DFT results

r2SCAN+rVV10 predicts that Pca2₁ Hf<sub>0.5</sub>Zr<sub>0.5</sub>O<sub>2</sub> with 12.5% Ti on the cation sites (biaxially strained (0%) (001) film, single Hf<sub>14</sub>Zr<sub>14</sub>Ti<sub>4</sub>O<sub>64</sub> SQS, coherent polarization reversal, O-crossing path through Pbcm (cation planes traversed)) has a volume per cation at the transition state of 32.27 Å3 and a theoretical bandgap energy (at the transition state) of 3.4 eV.
RPBE gives manganese diffusion along the Σ=5 (001) twist boundary of face-centred cubic Cu (remark: the same calculation in r2SCAN missed its lab check) an energy of substitutional Mn relative to the lowest-energy Mn configuration there of 0.00 eV and an E(Mn_Cu + V_Cu pair) − E(most stable Mn state there) of 0.49 eV.